Simulation summary

orthorhombic Nb2Sr2O7 (Cmcm)
functional: HSE06 hybrid DFT
calculated VBM–CBM gap: 3.81 eV
experiment: Nb2Sr2O7 ((110) layered perovskite, Cmc21): band gap 4.1 eV

ZrV2Te6 (C2/m)
functional: r²SCAN+rVV10
V–Te nearest-neighbor distance: 2.72 Å
Zr–Te nearest-neighbor distance: 2.85 Å